Calculated properties

Y₃CoAl₃Si₂ in P6̄2m was studied in WC, where its volume equals 18 A^3/atom.